Compound & System & Theory & Remark & Result \\
\hline
SiH3N(CH3)2 adsorbed on Si-terminated CoSi2(111) precovered with 2.7 Me-amd per nm² & 1.49 nm² cell, Me-amd: N,N'-dimethylacetamidinate & RPBE//rev-vdW-DF2 & the same calculation in rev-vdW-DF2 missed its lab check on clean surfaces; an adsorbed state may be short-lived; the layer has a lower arrangement that the search missed; the clean surface's cell may differ in width; it binds differently on the clean surface & change in adsorption energy from the clean surface (positive if weaker) 0.35 eV \\
pristine Cu(110) & C atom (in CO; bonded to O, and to Cu of the surface) of the adsorbed product of the step CoCp(CO)2 → Co(C5H5)(CO)* + CO*, surface coverage 0.93 nm⁻² & PBEsol ΔSCF on r2SCAN+rVV10 geometries & not checked against measurements; the product may have lower forms & core-level C 1s binding-energy shift (relative to C bonded to O and Co in gaseous CoCp(CO)2, after adding the adsorbate-free surface's work function) -2.13 eV \\
single Fe atom on unsupported 1H-phase WSe2 monolayer with one substitutional O at an upper-face Se site & landing site for approach from below & r2SCAN+rVV10 & this method missed its lab check & height above the sheet's mid-plane -2.61 Å \\
a-InGaO (In:Ga = 3:1) & O atom (bonded to 3 In and 1 Ga; 3.09 Å from the defect) at interstitial H (charge +1; as a hydroxyl; nearest metals Ga at 2.4 Å, In at 2.6 Å, In at 2.7 Å, In at 2.9 Å and In at 3.1 Å) & HSE06 on r2SCAN geometries & such values missed their lab check; a learned potential made the glass & quadrupole coupling C_Q of ¹⁷O 1.40 MHz \\
a-InGaZnO (In:Ga:Zn = 1:2:1) & O atom (bonded to 2 Ga and 1 Zn; 2.70 Å from the defect) at an O vacancy holding one H (charge +1; as H on metal; the missing O was bonded to 1 In and 2 Zn; nearest metals Zn at 1.9 Å, In at 1.9 Å, Zn at 1.9 Å, Ga at 3.5 Å and Ga at 3.7 Å) & LAK on r2SCAN geometries & such values missed their lab check; a learned potential made the glass; includes a lasting rearrangement of the glass & quadrupole coupling C_Q of ¹⁷O 5.20 MHz \\
H2O* + F* → HF* + OH* step on the (001) facet of the η2 phase of CuAl with Al/Cu termination, Miller indices referred to axes b < c < a & - & harmonic transition-state theory on rev-vdW-DF2 & this method missed its lab check on barriers; a lower minimum lies just before the saddle & log10 of the forward rate constant in s⁻¹ (200 °C, per site at unit coverages) 2.7; log10 of the forward rate constant in s⁻¹ (300 °C, per site at unit coverages) 4.7; log10 of the forward rate constant in s⁻¹ (400 °C, per site at unit coverages) 6.1 \\
gaseous S(OH)(OiPr) & name: hydroxo(isopropoxo)sulfur & binary-encounter-Bethe (BEB) theory on G0W0 levels//ωB97X-D3(BJ) & not checked against measurements & total electron-impact ionization cross section at 10 eV 0.192 Å²; total electron-impact ionization cross section at 12 eV 0.626 Å²; total electron-impact ionization cross section at 15 eV 1.96 Å²; total electron-impact ionization cross section at 20 eV 5.26 Å²; total electron-impact ionization cross section at 30 eV 10.3 Å²; total electron-impact ionization cross section at 50 eV 14.7 Å² \\
hydroxylated α-Al2O3(0001) slab bearing 15.3 bridging OH per square nanometer of surface & band of the bend of CH bonded to two C and Ru (mixed with the C-C stretch of CH bonded to two C and Ru; the highest in wavenumber of 5 such; 2 modes per cell) at the reacting site after the step O-H* + RuCp2 → O-Ru(C5H5)* + CpH, in-plane cell area of 1.4 nm² & PBEsol & not checked against measurements; the product may have lower forms; rough, from few k-points & infrared intensity (per cell, summed over both in-plane directions) 0.3 km/mol \\
single Cu adatom on graphene under 1.5% of biaxial tension & - & r2SCAN+rVV10 & - & distance to the nearest C atom (at the easiest hop's saddle) 2.06 Å; height above the clean surface's outermost atom (at the easiest hop's saddle) 2.10 Å; Bader charge (at the easiest hop's saddle) 0.14 e; magnitude of its Hirshfeld spin moment (at the easiest hop's saddle) 0.74 μB \\
surface obtained by adding 3.6 Br atoms per nm² to bare Al(111) & recoil ejection of AlBr from the surface, AlBr recoiling as a unit along the outward normal, bound to the surface by 6 Al–Al bonds, its Al initially 2.35 Å below the uppermost atom, 0.83 nm² supercell at 0 K & r²SCAN & this method missed its lab check on differences between elements' cohesive energies & frozen-atom removal energy (to take neutral AlBr far away with every atom frozen) 2.43 eV \\
the gas-phase ligand exchange Cu(dmap)2 + Al(CH3)3 → Cu(dmap)(CH3) + Al(dmap)(CH3)2 & dmap: 1-dimethylamino-2-propoxide & ωB97X-D3(BJ) & - & activation entropy at 298 K and 1 bar (from separated reactants, doublet path) -221.6 J/(mol K); zero-point contribution to the activation enthalpy (from separated reactants, doublet path) 11.9 kJ/mol \\
substitutional nitrogen (N_O) near the interface in an amorphous Al2O3-on-InGaZnO4 stack, both layers amorphous & 0.2 angstroms inside the InGaZnO4 (amorphous) from interface 1 & HSE06 & one site in one model; shallow levels aren't counted; includes a wider rearrangement of the stack; a more oxidized form may be more stable; its depth differs with its charge & stable charge with the Fermi level at the VBM of amorphous InGaZnO4 5 e \\